* HP2-silicon(IV) sulfide [P21/c], point defect Cl(S), 4e site at (0.41, 0.14, 0.58), most favorable growth conditions for the defect: r2SCAN with HSE06 band edges formation energy with the Fermi level at midgap 1.24 eV
* Zn3Mg2SeS4 [I-4m2], point defect Se(S), 4f position, fractional coordinates 0, 0.5, 0.05, optimal growth conditions for forming this defect: r2SCAN with HSE06 band edges defect formation energy ΔH_D,q (q = +2, E_F = E_V) 0.10 eV, defect formation energy ΔH_D,q (q = +1, E_F = E_V) 0.01 eV, defect formation energy ΔH_D,q (q = 0, E_F = E_V) 0.01 eV
* SrGeF4 [P4/nmm]: r2SCAN+rVV10 E_exfol 19.1 meV/Å^2, layer exfoliation energy (ΔE_exf) 27 meV per atom, ionization potential of the 2D sheet 6.35 eV, χ (monolayer) 1.06 eV
* Mg5CaSe6 [C2/m], (11-1) face, top layer Se, then 2 Mg: r2SCAN meta-GGA out-of-plane displacement of outer selenium atoms (positive away from the slab centre) 0.04 Å